Simulation summary

## orthorhombic Ag2SiTe3 (space group Cmc21)
r2SCAN results
lattice constant a: 13.19 Å
lattice constant b: 7.689 Å
lattice constant c: 7.217 Å
density: 5.687 g/cm³
mean distance to the nearest neighbour: 2.596 Å

## tetragonal Ca2IrGaN (space group P4/mmm)
PET-OMat-S (machine-learned potential) results
energy of formation: -0.59 eV per atom

## rhombohedral RbScC2O6 (space group R-3)
SevenNet-0 (machine-learned potential) results
volume: 14.2 Å³ per atom

## rhombohedral NbS2H (space group R3m)
rev-vdW-DF2 results
lowest optical phonon at the zone centre (negative if imaginary): 249.0 cm⁻¹

## Y3ZnAlIn (space group I4/mmm)
SG4 results
density of states within about 0.4 eV of the Fermi level: 0.587 states/eV per atom
energy of mixing from Y3ZnAl2 and Y3ZnIn2 in the P4/mmm structure: 9.861 meV/atom

## tetragonal In2TeN (space group P4/mmm)
MS-B86bl results
remark: doubtful: the cell and its end members may not have kept one structure
energy of mixing from InTe and InN in the Fm-3m structure: 763.1 meV/atom

## RbHgScF6 (space group P312), -1.2% uniaxial strain along [11-20]
PBEsol results
volume: 19.2 Å³ per atom

## cubic ZrRuRhGa (space group F-43m), +3.38% shear strain between [110] and [001]
SCAN results
density of states within about 0.2 eV of the Fermi level: 0.082 states/eV per atom

## monoclinic Mg2Zr3O8 (space group C2/m)
HSE06 results
remark: doubtful
hole mass (harmonic mean over directions): 1.746 m_e

## tetragonal BaPbCl4 (space group P4/mmm)
PBEsol results
bulk modulus: 38 GPa

## cubic ZrRuFeSi (space group F-43m)
PBEsol results
bulk modulus: 228 GPa

## orthorhombic Pr2Mn4Si3Ge (space group Amm2)
PBEsol+SOC results
remark: doubtful: the reference from which the result counts may be unsound
energy of mixing from PrMn2Si2 and PrMn2Ge2 in the I4/mmm structure: -3.063 meV/atom

## Y2Si3N6 (space group C2/m)
SG4 results
hole mass (harmonic mean over directions): 1.063 m_e

## rhombohedral ScGaO3 (space group R32)
LDA results
energy of formation: -3.01 eV per atom

## rhombohedral CsGeH3 (space group R3m)
LDA results
energy of formation: -0.35 eV per atom

## rhombohedral potassium bismuth sulfide (space group R3m)
optB88-vdW results
energy of formation: -1.05 eV per atom

## BeGa2SiN4 (space group I-42m), on the lattice of BeAl2SiN4
sX-LDA results
calculated smallest direct gap: 4.794 eV

## tetragonal CdAl2Te4 (space group P4/nbm)
r2SCAN results
energy of formation: -0.38 eV per atom

## Ta2Nb3W (space group R-3m)
PBEsol results
density of states within about 0.2 eV of the Fermi level: 0.438 states/eV per atom
shear modulus (Hill average): 75.03 GPa
Young's modulus (Hill average): 201.2 GPa
elastic constant C11: 301.0 GPa
elastic constant C12: 150.7 GPa
elastic constant C13: 170.1 GPa

## Al6WO12 (space group R-3), at 2 GPa
DSH results
calculated smallest direct gap: 5.921 eV

## monoclinic Re2MoS5Se (space group Cm)
SCAN+rVV10 results
hole mass (harmonic mean over directions): 1.624 m_e

## trigonal PbH2CdO2Cl2 (space group P3m1)
PBEsol results
remark: without LO-TO splitting
top optical phonon: 3561 cm⁻¹

## monoclinic Gd3GaO6 (space group Cm)
SevenNet-0 (machine-learned potential) results
shear modulus (Hill average): 32.43 GPa
Young's modulus (Hill average): 83.17 GPa
highest zone-centre vibration of the computed cell: 654.3 cm⁻¹
Poisson's ratio (Hill average): 0.282
longitudinal speed of sound in a polycrystal: 3.980 km/s
transverse speed of sound in a polycrystal: 2.192 km/s

## monoclinic YAgTe2 (space group P2/m)
rMS-RPBEl results
mean electron mass: 0.35 electron masses